Computed values

PBEsol gives a ruthenium-on-tantalum substitution (7-fold site) in Ta3B4 [Immm, orthorhombic] (substitution level 1/15) a substitution energy E_sub of 1.68 eV.
CAM-B3LYP predicts that a neutral Pb-on-Sn antisite (site 1 of 2) in PbSnSe2 [P-1] (24-atom cell) has a calculated maximum bandgap in the neighbourhood of the Fermi energy of 1.781 eV and a calculated ε(lowest unoccupied) − ε(highest occupied) of 1.781 eV.
r²SCAN predicts that the Ag2Al (100) surface [C2/c, monoclinic] (14.2 Å thick) has a work function φ of 4.19 eV.
PBEsol gives Ge6S3SeTe2 [Pm, monoclinic] a cell length a of 6.933 Å, a b of 3.923 Å and a length of lattice vector c of 9.780 Å.
B1WC predicts that ordered Zn0.25Cd0.75Se [Amm2, orthorhombic] has a calculated VBM–CBM gap of 1.66 eV.
PBEsol predicts that a neutral vacant oxygen site in spinel copper cobaltite (28-site supercell, all Δμ = 0 relative to the elemental phases) (remark: doubtful) has a defect formation energy of 3.23 eV.
EAM (force field) predicts that PdCuAg3Au3 [C2, monoclinic] has a mixing enthalpy with respect to I4/mmm PdCuAu6 and I4/mmm PdCuAg6 of 0.355 meV/atom.
r²SCAN gives Ag3InSn2 [Cmcm, orthorhombic] a formation energy per atom of 0.06 eV per atom.
PBEsol predicts that RbLiH2Br2Cl2 [C2, monoclinic] has a mean nearest-neighbor distance d_NN(Cl) of 1.472 Å and a mean nearest-neighbor distance d_NN(Br) of 1.828 Å.
r²SCAN predicts that Ga2AlAsTe3 [Cm, monoclinic] has a cell length a of 13.76 Å, a b of 4.127 Å, a length of lattice vector c of 7.215 Å, a crystal density of 5.119 g/cm^3, a ⟨d_NN⟩ of 2.542 Å and a conventional unit-cell parameter β of 98.88 degrees.
HSE06 gives the NaLiBe2P2 (11-20) surface [P-3m1, trigonal] (5.5 Å thick) a calculated VBM–CBM gap of 2.01 eV.
LDA gives a neutral vacant magnesium site in MgAgSn [I4/mmm, tetragonal] (30 atoms/cell) an average DOS within approximately ±0.4 eV of the Fermi level of 0.363 states/eV per atom.
HSE06 gives a neutral indium-on-scandium antisite (site 4 of 4) in YSc4InN6 [P3m1, trigonal] (36-site supercell, all Δμ = 0 relative to the elemental phases) (remark: doubtful: it includes the strain energy of another functional's geometry) a defect formation energy of 4.79 eV.
r²SCAN gives Cu3AgIn4Te8 [Cm] an average distance from Ag to its 4 nearest neighbors of 2.770 Å and an average distance from Cu to its 4 nearest neighbors of 2.597 Å.
r²SCAN predicts that TaZn2Al5 [C2/m, monoclinic] has a formation energy per atom of -0.09 eV per atom.
SG4 predicts that a (0001) film of Cu2Sn3 (about 8 Å thick, with Ag for the outermost Cu) has a calculated VBM–CBM gap of 0.00 eV.